Calculated properties

| Compound | Case | Theory | Remark | Result |
|---|---|---|---|---|
| gas-phase reaction Hf(NEt2)4 + H2S → Hf(NEt2)3(SH) + HNEt2 | - | r²SCAN-D4//PBE0-D3(BJ) | not checked against measurements | reaction enthalpy at 298 K -51.9 kJ/mol |
| protolytic elimination of HCl from SnCl4 + CH3OH to form Sn(CH3O)Cl3 in the gas phase | - | PW6B95-D3(BJ)//ωB97X-D3(BJ) | - | reaction enthalpy at 298 K 53.6 kJ/mol |
| gas-phase reaction Ir(Me-amd)(CO)2 → Ir(CO)2 + Me-amd | Me-amd: N,N'-dimethylacetamidinate | r²SCAN-D4//PBE0-D3(BJ) | not checked against measurements; spin-orbit coupling is treated only roughly | reaction enthalpy at 298 K 410.6 kJ/mol |
| gas-phase insertion Pt(MeCp)(CH3)3 + SiCl2 → Pt(SiCl2CH3)(MeCp)(CH3)2 | - | PW6B95-D3(BJ)//ωB97X-D3(BJ) | the same calculation in ωB97M-V missed its lab check on transition metals' reaction enthalpies | reaction enthalpy at 298 K -294.8 kJ/mol |
| gas-phase reaction CH3CH(OH)CH2NCH2 → CH3C(CH2)OH + CH2NH | - | ωB97M(2)//PBE0-D3(BJ) | not checked against measurements | reaction enthalpy at 298 K 66.4 kJ/mol |
| gas-phase reaction Al(N(CH3)2)2Br → AlH(N(CH3)2)Br + CH3NCH2 | - | optB88-vdW//PBE0-D3(BJ) | not checked against measurements | reaction enthalpy at 298 K 152.5 kJ/mol |
| gas-phase reaction RuO3 → RuO + O2 | - | PBE0-D3(BJ) | not checked against measurements; spin-orbit coupling is treated only roughly | reaction enthalpy at 298 K 381.7 kJ/mol; reaction entropy at 298 K and 1 bar 156 J/(mol K) |
| gas-phase reaction Al(hfac)Cl2 → Al(CF3)Cl2 + CF3C(O)CHCO | hfac: hexafluoroacetylacetonate | r²SCAN-D4//PBE0-D3(BJ) | not checked against measurements | reaction enthalpy at 298 K 356.2 kJ/mol |
| the gas-phase reaction Ru(hfac)2 + H2O → Ru(OH)(hfac) + Hhfac | hfac: hexafluoroacetylacetonato | ωB97M(2)//PBE0-D3(BJ) | not checked against measurements; a ground state's spin is unsure | reaction enthalpy at 298 K 176.4 kJ/mol |
| the gas-phase ligand exchange AlCl3 + AlH3 → AlHCl2 + AlH2Cl | - | PBE0-D3(BJ)//ωB97X-D3(BJ) | not checked against measurements | reaction enthalpy at 298 K -18.4 kJ/mol |
| the gas-phase abstraction SiH4 + Br → SiH3 + HBr | - | ωB97M-V//ωB97X-D3(BJ) | - | reaction enthalpy at 298 K 28.9 kJ/mol; Gibbs energy of reaction at 100 °C and 1 bar 15.4 kJ/mol; Gibbs energy of reaction at 200 °C and 1 bar 11.7 kJ/mol; Gibbs energy of reaction at 300 °C and 1 bar 7.9 kJ/mol; Gibbs energy of reaction at 400 °C and 1 bar 4.2 kJ/mol |
| gas-phase reaction SiH3N(CH3)2 + Al(C2H5)3 → SiH2(CH2CH3)(N(CH3)2) + AlH(C2H5)2 | - | PW6B95-D3(BJ)//ωB97X-D3(BJ) | not checked against measurements | reaction enthalpy at 298 K -10.4 kJ/mol |
| gas-phase reaction Hf(CH3)2Cp2 + cyclo[NHSiH2NHSiH2] → Hf(cyclo[NSiH2NHSiH2])(CH3)2Cp + CpH | second reactant: a molecular model of a silazane ring of two Si; surface modeled: silicon nitride | ωB97M-V//ωB97X-D3(BJ) | not checked against measurements; a structure keeps a stray imaginary mode | reaction enthalpy at 298 K 59.9 kJ/mol; Gibbs energy of reaction at 100 °C and 1 bar 44.7 kJ/mol; Gibbs energy of reaction at 200 °C and 1 bar 41.8 kJ/mol; Gibbs energy of reaction at 300 °C and 1 bar 39.2 kJ/mol; Gibbs energy of reaction at 400 °C and 1 bar 36.7 kJ/mol |
| gas-phase reaction BCl2(NEtMe) → BHCl2 + MeN=CHMe | - | ωB97M-V//PBE0-D3(BJ) | not checked against measurements | reaction enthalpy at 298 K 211.4 kJ/mol; Gibbs energy of reaction at 298 K and 1 bar 160 kJ/mol; Gibbs energy of reaction at 500 K and 1 bar 124 kJ/mol; Gibbs energy of reaction at 700 K and 1 bar 88 kJ/mol |
| gas-phase reaction SiH3OCH(CH2N(CH3)2)(CH3) → SiH3OCH(CH2NCH3)(CH3) + CH3 | - | rev-vdW-DF2//PBE0-D3(BJ) | not checked against measurements | reaction enthalpy at 298 K 323.1 kJ/mol |
| formation of MoH(CH3)(CO)5 from Mo(CO)5 and CH4 by gas-phase oxidative addition | - | PW6B95-D3(BJ)//ωB97X-D3(BJ) | the same calculation in ωB97M-V missed its lab check on transition metals' reaction enthalpies | reaction enthalpy at 298 K 96.8 kJ/mol |
| gas-phase reaction MoOF4 + HOSiH2OSiH2OH → MoO(OSiH2OSiH2OH)F3 + HF | second reactant: a molecular model of a pair of neighbouring silanols; surface modeled: silica | PW6B95-D3(BJ)//ωB97X-D3(BJ) | not checked against measurements; the new group bends back onto the metal, which a surface may not allow | reaction enthalpy at 298 K -47.7 kJ/mol |
| gas-phase reaction SiFI3 → SiFI + I2 | - | rev-vdW-DF2//PBE0-D3(BJ) | not checked against measurements | reaction enthalpy at 298 K 250.4 kJ/mol |
| the gas-phase reaction As(OiPr)3 + NH3 → As(NH2)(OiPr)2 + iPrOH | - | CCSD(T)//PBE0-D3(BJ) | not checked against measurements | reaction enthalpy at 298 K 33.1 kJ/mol |
| gas-phase reaction SnH3(iPr) → SnH4 + propene | - | ωB97M(2)//PBE0-D3(BJ) | not checked against measurements | reaction enthalpy at 298 K 91.9 kJ/mol |
| gas-phase reaction Ta(NtBu)(NMe2)3 + HF → Ta(NtBu)F(NMe2)2 + HNMe2 | - | r²SCAN-D4//PBE0-D3(BJ) | not checked against measurements | reaction enthalpy at 298 K -95.0 kJ/mol |